Simulation summary

Formula	Space group	Functional	Formation enthalpy [eV atom⁻¹]
LiGaGeSi4As2	No. 156	r²SCAN+rVV10	-0.2
Mg3CdZn4Si6As12S2	P1	r²SCANh	-0.5
PaBi	No. 166	r2SCAN	-0.3
LiTaO2	No. 160	HSE06	-2.4